Pt2AgCo3Sb6 (R-3, no. 148) was studied in hybrid DFT (HSE06), where its calculated bandgap equals 0.00 eV.
Within HSE12s, MnNiTe2O8 (P-3m1) (remark: doubtful: the run may have ended in a false, metastable or unconverged electronic or spin state) is found to have a calculated bandgap of 1.86 eV.